DFT results

* Cu$_2$Se$_3$SiTeZn (Cm), neutral zinc on the silicon site (Zn$_{\mathrm{Si}}$), relative to the pure elements, supercell of 32 atoms: r2SCAN+D3(BJ)-ATM ΔE$_f$ -0.14 eV
* NiCu2Al (Cm), neutral Cu vacancy (next to 3 Al and 9 Cu), 36-atom cell, from the pure elements: HSE06 hybrid DFT (remark: doubtful: it includes the strain energy of another functional's geometry) ΔE$_f$ 1.15 eV
* Cu$_5$Rh$_2$ (P$\bar{1}$), neutral copper vacancy (V$_{\mathrm{Cu}}$) (next to 9 Cu and 3 Rh), supercell of 28 atoms, under copper-rich conditions: HSE06 hybrid DFT (remark: doubtful: it includes the strain energy of another functional's geometry) ΔE$_f$ 1.31 eV
* Au$_4$Ga$_3$Sn$_3$ (P3m1), neutral tin vacancy (V$_{\mathrm{Sn}}$) (site 3 of 3), relative to the pure elements, supercell of 40 atoms: r2SCAN meta-GGA (remark: doubtful) ΔE$_f$ 0.65 eV